First-principles data

L10 NiFe (No. 123) | DFT (r2SCAN) | net magnetic moment μ: 1.7 μB per atom; vs measured: Fe0.5Ni0.5 (alloy, Fm-3m): saturation moment per atom = 1.56 μB (single crystal, 300 K, disordered, volume magnetization)
Ca2CoAg (No. 123) | DFT (LDA) | net magnetic moment μ: 0.1 μB per atom
Ag2CoAl (No. 225) | WC | net magnetic moment μ: 0.3 μB per atom
VNbO4 (No. 65) | r2SCAN+rVV10 | net magnetic moment μ: 0.3 μB per atom
MnInO3 (indium manganite) (No. 146), pressure: 4 GPa | DFT-PBEsol | net magnetic moment μ: 0.2 μB per atom
CrNbO4 (chromium niobate) (No. 119) | LDA+U | net magnetic moment μ: 0.5 μB per atom
Co4InBi (No. 187) | DFT-PBEsol | net magnetic moment μ: 0.6 μB per atom
FeTaS4 (No. 187), biaxially strained by -1.5% in the (0001) plane | PBE+D3(BJ) (remark: doubtful) | net magnetic moment μ: 0.2 μB per atom
PtMn (No. 123), biaxially strained by +0.5% in the (110) plane | DFT (r2SCAN) (remark: not the ground state) | net magnetic moment μ: 2.2 μB per atom
Fe6CuSn4 (No. 166), pressure: 20 GPa | DFT-PBEsol | net magnetic moment μ: 1.0 μB per atom
CrBr3 (chromium tribromide), nanosheet, strained +1.5% along both in-plane axes | optB86b-vdW | net magnetic moment μ: 0.8 μB per atom
Tl5CoF8 (No. 166) | PBE+U | net magnetic moment μ: 0.0 μB per atom